First-principles data

| Crystal | Space group | Case | Method | Remark | Result |
|---|---|---|---|---|---|
| monoclinic hafnia | P2₁/c | ruthenium replacing hafnium, charge 0, spin 1, about C1 symmetry, nucleus: O with 3 Hf at 2.08 to 2.14 Å, 2.68 Å from the atom with the most spin | HSE06 | - | isotropic ¹⁷O HFCC -10.2 MHz; oxygen-17 anisotropic hyperfine constant b, defined by A∥ = a + 2b -3.81 MHz; ¹⁷O NQCC 1.44 MHz; EFG asymmetry parameter η 0.47; spin density integrated over the atom's Voronoi cell 0.045 electrons; N_s↑ − N_s↓ in the atom's PAW sphere 0.003 electrons |
| wurtzite zinc oxide | - | copper replacing zinc adjacent to an interstitial hydrogen atom, charge +1, spin 1/2, about Cs symmetry, nucleus: O with 4 Zn at 1.97 to 1.98 Å, 5.14 Å from the atom with the most spin | DD-PBE0 on HSE06 geometries | - | isotropic ¹⁷O HFCC -1.50 MHz; oxygen-17 anisotropic hyperfine constant b, defined by A∥ = a + 2b -0.85 MHz; ¹⁷O NQCC -0.54 MHz; spin density integrated over the atom's Voronoi cell 0.004 electrons |
| alpha-quartz silica | P3₂21 | germanium replacing silicon adjacent to nitrogen replacing oxygen, charge 0, spin 1/2, about C1 symmetry, nucleus: O with 2 Si at 1.61 Å, 2.67 Å from the atom with the most spin | PBEsol on HSE06 geometries | - | isotropic ¹⁷O HFCC -1.02 MHz; oxygen-17 anisotropic hyperfine constant b, defined by A∥ = a + 2b -9.34 MHz; ¹⁷O NQCC -4.83 MHz; spin density integrated over the atom's Voronoi cell 0.054 electrons |
| anatase TiO2 | I41/amd | Cu on Ti's site, charge -2, spin 1/2, about C2v symmetry, nucleus: O with 2 Ti at 1.86 to 1.93 Å and 1 Cu at 1.96 Å, 1.96 Å from the atom with the most spin, mean of 2 alike | r2SCAN on HSE06 geometries | in a test radical the isotropic part was over 25% off the all-electron value | isotropic ¹⁷O HFCC -48.7 MHz; oxygen-17 anisotropic hyperfine constant b, defined by A∥ = a + 2b -10.3 MHz |
| theta-Al2O3 | C2/m | vacancy of Al next to a vacancy of O, charge 0, spin 1/2, on the Al site with 4 O at a mean 1.77 Å and the O site with 3 Al at a mean 1.83 Å, about Cs symmetry, nucleus: O with 4 Al at 1.81 to 2.03 Å, 2.61 Å from the atom with the most spin, mean of 2 alike | r2SCAN on HSE06 geometries | in a test radical the isotropic part was over 25% off the all-electron value | isotropic ¹⁷O HFCC -8.78 MHz; oxygen-17 anisotropic hyperfine constant b, defined by A∥ = a + 2b -6.36 MHz |
| MgO | Fm-3m | interstitial O, charge +1, spin 1/2, about C2h symmetry, nucleus: O with 6 Mg at 2.10 to 2.13 Å, 2.58 Å from the atom with the most spin, mean of 4 alike | PBEsol on HSE06 geometries | - | isotropic ¹⁷O HFCC -3.59 MHz; oxygen-17 anisotropic hyperfine constant b, defined by A∥ = a + 2b -7.59 MHz; ¹⁷O NQCC -0.31 MHz; spin density integrated over the atom's Voronoi cell 0.048 electrons |
| monoclinic IGZO | P2/m | oxygen–zinc divacancy, Ga and Zn ordered in rows, charge +1, spin 1/2, on the O site with 2 Ga and 2 Zn at a mean 1.99 Å, about C1 symmetry, nucleus: O with 3 In at 2.21 to 2.22 Å, with the most spin | DD-PBE0 on HSE06 geometries | - | isotropic ¹⁷O HFCC -48.7 MHz; oxygen-17 anisotropic hyperfine constant b, defined by A∥ = a + 2b -122 MHz; ¹⁷O NQCC -13.7 MHz; spin density integrated over the atom's Voronoi cell 0.827 electrons |
| bixbyite In2O3 | Ia-3 | N on O's site, charge +3, spin 1, about C1 symmetry, nucleus: O with 4 In at 2.15 to 2.25 Å, 2.86 Å from the atom with the most spin | HSE06 | - | isotropic ¹⁷O HFCC -3.50 MHz; oxygen-17 anisotropic hyperfine constant b, defined by A∥ = a + 2b -2.20 MHz; ¹⁷O NQCC -1.22 MHz; EFG asymmetry parameter η 0.09; spin density integrated over the atom's Voronoi cell 0.031 electrons; N_s↑ − N_s↓ in the atom's PAW sphere 0.001 electrons |
| monoclinic ordered Hf₀.₅Zr₀.₅O₂ | Pc | vacant oxygen site, polar orthorhombic phase, Hf and Zr in alternate (001) planes, charge +1, spin 1/2, on the O site with 1 Hf and 2 Zr at a mean 2.11 Å, about C1 symmetry, nucleus: O with 2 Zr at 2.06 to 2.13 Å and 1 Hf at 2.15 Å, 2.13 Å from the atom with the most spin | DD-PBE0 on HSE06 geometries | - | isotropic ¹⁷O HFCC -8.64 MHz; oxygen-17 anisotropic hyperfine constant b, defined by A∥ = a + 2b -3.20 MHz; ¹⁷O NQCC 0.87 MHz; spin density integrated over the atom's Voronoi cell 0.046 electrons |
| baddeleyite (zirconium dioxide) | - | carbon replacing oxygen adjacent to a vacant oxygen site, charge -1, spin 1/2, on the O site with 4 Zr at a mean 2.21 Å and the O site with 3 Zr at a mean 2.09 Å, about C1 symmetry, nucleus: O with 3 Zr at 2.05 to 2.16 Å, 3.6 Å from the atom with the most spin | DD-PBE0 on HSE06 geometries | - | isotropic ¹⁷O HFCC -8.53 MHz; oxygen-17 anisotropic hyperfine constant b, defined by A∥ = a + 2b -2.32 MHz; ¹⁷O NQCC 0.80 MHz; spin density integrated over the atom's Voronoi cell 0.036 electrons |